DFT results

- molybdenum disilicide in I4/mmm, #139, ruthenium diffusing by the vacancy mechanism, substituting for Mo, as a complex with a vacant Mo site: r2SCAN Bader charge of Ru (at the transition state) -0.78 e, magnetic moment of Ru (at the transition state) 0.0 μB, relaxation volume (at the transition state) 5.6 Å³, shortest Ru-Si distance (at the transition state) 2.53 Å, shortest Ru-Mo distance (at the transition state) 3.10 Å
- clean RuAl(110) surface, surface Ru atom (bonded to H, 6 Al and 4 Ru; 0.1 Å above the adsorbate-free surface's top heavy atom) beside reacted SiH(NMe2)3 (split into C6H18N3Si (on Ru) and H (on Ru)), θ = 1.00 nm⁻²: r2SCAN on r2SCAN+rVV10 geometries (remark: other products may be lower) Bader charge of Ru (ground state) -1.66 e, Bader charge of Ru (with the core hole, counting its charge) -1.51 e
- MoN in Pnma, Ru migration by the interstitial mechanism, axes b < c < a: r2SCAN Bader charge of Ru (in the lowest state) 0.33 e, magnetic moment of Ru (in the lowest state) 0.0 μB, relaxation volume (in the lowest state) 20.2 Å³, shortest Ru-N distance (in the lowest state) 1.90 Å, shortest Ru-Mo distance (in the lowest state) 2.44 Å
- adsorbate-free Ru(0001), surface Ru atom (bonded to 9 Ru, and to Hf of the adsorbate; level with the adsorbate-free surface's top heavy atom; one of 2 alike) beside reacted HfCp2Cl2 (split into C10H10ClHf (on Ru) and Cl (on Ru)), θ = 0.99 nm⁻²: r2SCAN on r2SCAN+rVV10 geometries (remark: other products may be lower) Bader charge of Ru (ground state) -0.35 e, Bader charge of Ru (with the core hole, counting its charge) -0.61 e, range of the initial-state Ru 3d5/2 shifts over the like atoms (highest less lowest) 0.17 eV
- interstitial Ru atom in organosilicate glass (SiCOH) with a single methyl group per Si, charge state 0, averaged over the lowest-energy site in each cell: r2SCAN (remark: the glass is a bond-switching model) Bader charge of Ru 0.10 e, net spin moment 0 μB
- Ru interstitial in a-MgSiO3, charge q = +1, average of all cells: r2SCAN (remark: a learned potential made the glass) Bader charge of Ru (at the transition state of migration) 0.69 e, net spin moment (at the transition state of migration) 3 μB, distance from Ru to its nearest atom (at the transition state of migration) 2.13 Å, strain energy of the glass (at the transition state of migration) 1.42 eV
- scandium trialuminide in Pm-3m, #221, ruthenium diffusing by the vacancy mechanism, substituting for Al, as a complex with a vacant Al site: r2SCAN Bader charge of Ru (at the transition state) -2.81 e, magnetic moment of Ru (at the transition state) 0.0 μB, relaxation volume (at the transition state) -0.7 Å³, shortest Ru-Al distance (at the transition state) 2.43 Å, shortest Ru-Sc distance (at the transition state) 2.88 Å
- Ru interstitial in a-TiO2, charge q = 0, average of all cells: r2SCAN (remark: a learned potential made the glass) Bader charge of Ru (at the start of migration) 0.66 e, net spin moment (at the start of migration) 0 μB, distance from Ru to its nearest atom (at the start of migration) 1.99 Å, strain energy of the glass (at the start of migration) 1.29 eV
- Ru on Ti's site in amorphous TiN, mean over sites: r2SCAN (remark: a learned potential made the glass) Bader charge of Ru 0.10 e, Bader volume of Ru 17.5 Å³, magnetic moment of Ru 0.0 μB, distance from Ru to its nearest atom 2.04 Å
- Ru interstitial in a-LaAlO3, charge state +4, averaged over the lowest-energy site in each cell: r2SCAN (remark: a learned potential made the glass) Bader charge of Ru 1.77 e, net spin moment 2 μB
- silver in Fm-3m, #225, Ru replacing Ag at the peak of the γ-surface path for a 1/6[11-2] displacement on (111): r2SCAN Bader charge of Ru (on the site nearest the fault plane) 0.04 e, distance from Ru to its nearest atom (on the site nearest the fault plane) 2.813 Å, Bader charge of Ru (far from the fault) 0.04 e, distance from Ru to its nearest atom (far from the fault) 2.878 Å, relaxation volume (far from the fault) -2.8 Å³
- excess Ru atom dissolved in P-doped SiO2 glass with P:Si of 1:8, charge state -1, averaged over the lowest-energy site in each cell: r2SCAN (remark: the glass is a bond-switching model) Bader charge of Ru 0.45 e, net spin moment 1 μB